Simulation summary

CoNi6AgAl8 in #65; PET-OMat-S (machine-learned potential); volume: 12.5 Å³ per atom
Sc2CoAl4Ge2 in #139, -1.2% (100) biaxial strain; r²SCAN; volume: 16.5 Å³ per atom
Ga4AlP5 in #160, +0.8% (0001) biaxial strain; PET-OMAD-S+D3(BJ) (machine-learned potential); volume: 19.9 Å³ per atom
CsCl-type caesium bromide in #221, -0.8% (110) biaxial strain; LDA; volume: 35.0 Å³ per atom
SrAu2Ga2 in #129; r²SCAN; volume: 21.4 Å³ per atom
In2Ga3Al3As8 in #156; r²SCAN; volume: 24.2 Å³ per atom
Pb2Hg4SSe5 in #156; WC; volume: 31.0 Å³ per atom
PuO in #166, ε_[1-100] = +1.6%, uniaxial; MACE-MPA-0 (machine-learned potential); volume: 15.4 Å³ per atom
MgIrLi2 in #216; r²SCAN; volume: 14.7 Å³ per atom
C6FI2N3O6 in #5, ε_[001] = +2%, uniaxial; PET-MAD-S 1.6+D3(BJ) (machine-learned potential); volume: 16.3 Å³ per atom
Sr3PbSn2O9 in #164; SCAN; volume: 14.0 Å³ per atom
Ta2Re in I4/mmm; r2SCAN+rVV10; volume: 16.6 Å³ per atom